First-principles data

[rVV10] trigonal Sn4GeS4Se6 (space group No. 156), In dopant on a Sn site (site 2 of 4), 1-in-12 replacement (remark: doubtful: it relaxed to a cell whose proportions differ from the given one's by over 8%): substitutional energy = 0.26 eV
[HSE03] monoclinic Pb4SnSTe4 (space group No. 8), (010) surface, film 6.9 angstroms in thickness: ionization energy = 4.46 eV